First-principles data

| Compound | Symmetry | Case | Theory | Remark | ΔE_f [eV] |
|---|---|---|---|---|---|
| rhombohedral niobium tungsten sulfide NbWS4 | No. 160 | neutral antisite S on the W sublattice, 24-atom cell, μ_i = μ_i(pure element) | SevenNet-0 (machine-learned potential) | doubtful: it includes the strain energy of another functional's geometry | 4.89 |
| trigonal magnesium zinc oxide MgZn2O3 | No. 156 | neutral Zn monovacancy (site 4 of 4), 36-atom cell, μ_i = μ_i(pure element) | r2SCAN | - | 6.10 |
| tetragonal ordered SrZr0.5Ti0.5O3 | No. 87 | neutral Zr monovacancy, 40-atom cell, μ_i = μ_i(pure element) | MACE-MPA-0+D3(BJ) (machine-learned potential) | - | 15.13 |
| C15b MgCu4Sn | - | neutral Cu monovacancy, 24-atom cell, μ_i = μ_i(pure element) | PBEsol | - | 1.18 |
| monoclinic indium aluminum oxide InAlO3 | No. 12 | neutral antisite In on the Al sublattice, 30-atom cell, μ_i = μ_i(pure element) | PBE | doubtful: it includes the strain energy of another functional's geometry | 4.37 |
| BiSeCl | Pnma | neutral Se vacancy, 24-atom cell, from the pure elements | r2SCAN | doubtful: it includes the strain energy of another functional's geometry | 1.55 |
| rhombohedral PbMgSeTe | No. 160 | neutral antisite Te on the Pb sublattice, 28-atom cell, μ_i = μ_i(pure element) | r2SCAN | - | 2.15 |
| Be2YNbSi2 | P-3m1 | neutral Y vacancy, 24-atom cell, from the pure elements | RPBE | doubtful: it includes the strain energy of another functional's geometry | 4.58 |